Calculated properties

We ran PET-OMAD-S (machine-learned potential) on Ge6SSe2Te3 (C2) and found that its volume is 23.9 Å³/atom.
We ran GGA-PBE on CsGeI2Br (Pmmm) and found that its reciprocal of the direction-averaged inverse hole effective mass is 0.365 mₑ.
We ran r²SCAN+rVV10 on K2NiF4-type K2MnF4 and found that its net magnetization is 0.00 μB/atom.
We ran GGA-PBE on Ta2NbCN2 (Cm) (Cm chemical order, 44% hetero-pairs) and found that its volume is 11.8 Å³/atom.
We ran GGA-PBEsol on Y4S5O (Cm) (remark: doubtful: it includes the strain energy of another functional's geometry) and found that its enthalpy of formation is -2.45 eV/atom.
We ran PBEsol0 on Al2NP (R3m) and found that its calculated E_g^dir is 0.780 eV.
When NaLiB2H8 (Amm2) is calculated with PET-MAD-S 1.6 (machine-learned potential), the enthalpy of formation is -0.31 eV/atom.
When LiSr4Mg (I422) (+3% biaxial strain in the (100) plane) is calculated with MACE-MPA-0 (machine-learned potential), the strain energy is 5.339 meV atom⁻¹ and the mean in-plane normal stress in the tension-positive convention is 0.637 GPa.
We ran MACE-MPA-0 (machine-learned potential) on InAlN2 (P3m1) (under uniaxial strain of +1.5% in the [0001] direction) and found that its strain energy is 2.334 meV atom⁻¹ and its uniaxial tensile stress (negative in compression) is 3.810 GPa.
We ran GGA-PBE on CaZn2As2 (P-3m1) and found that its enthalpy of formation is -0.65 eV/atom.
When Li2TaNbO6 (R-3) (under biaxial strain of +2.4% in the (0001) plane) is calculated with PET-OMAD-S (machine-learned potential), the strain energy is 7.986 meV atom⁻¹ and the mean in-plane normal stress in the tension-positive convention is 5.067 GPa.
When ZrSe2 (P42/nmc) is calculated with PET-MAD-S 1.6 (machine-learned potential), the lowest optical phonon frequency at Γ (imaginary shown as negative) is -47.68 cm-1.